Calculations on 2H-CuAlO2 (space group P6_3/mmc, No. 194) with HSEsol yield a theoretical E_g^dir of 4.016 eV.